Computed values

O vacancy with added S near the amorphous HfO2/amorphous In3GaZn2O8 interface, 0.1 Å into the amorphous HfO2 from interface 1 / r²SCAN (remark: one site in one model; one charge is only metastable; the glass itself may hold the carrier; the defect moves or rebonds away from this site; includes a wider rearrangement of the stack; its depth differs with its charge; the same calculation in HSE06 missed its lab check) / (+5/+4) charge transition level above the a-In3GaZn2O8 VBM -0.27 eV